First-principles data

## CaNi₃Al₂ (P6/mmm), (101̄0)-oriented surface, ISPIN = 1
r²SCAN+rVV10 results
surface energy: 1.80 J m⁻²

## Ca16SnGe15N32 (I-4), (100) surface
r2SCAN results
surface energy: 2.11 J m⁻²